{"formula": "Al3As2InP2", "sg": "Pm, #6", "xc": "GFN1-xTB (tight binding)", "volume [Å³ per atom]": 23}